Computed values

[HSE06] SrLaSi3 in Cmcm, neutral Si vacancy (site 2 of 3), 30-atom cell: density of electronic states g(E) within roughly 0.4 eV on either side of the Fermi level = 0.376 states/eV per atom
[r2SCAN] MnRhP in Pnma: density of electronic states g(E) within roughly 0.4 eV on either side of the Fermi level = 0.371 states/eV per atom, degree of spin polarisation around EF = -11.73 %, maximum spin magnetic moment on a single atom = 3.652 μ_B
[MACE-MPA-0 (machine-learned potential)] LaPtRhGe2 in P4/nmm: Hill-averaged shear modulus GH = 38.39 GPa, E_Hill = 103.5 GPa, second-order elastic constant C11 = 169.2 GPa, second-order elastic constant C12 = 65.77 GPa, second-order elastic constant C13 = 98.04 GPa, second-order elastic constant C33 = 157.9 GPa
[r²SCAN+D3(BJ)] Nb6SnWS16 in Pm (remark: doubtful: it includes the strain energy of another functional's geometry): energy of mixing ΔE_mix (reference states: Nb3WS8 and Nb3SnS8, both in space group R3m) = 40.98 meV/atom